First-principles data

* AgBS$_2$ (space group I-42d, No. 122): r²SCAN+rVV10 shear modulus 22 GPa, modulus of elasticity in tension 61 GPa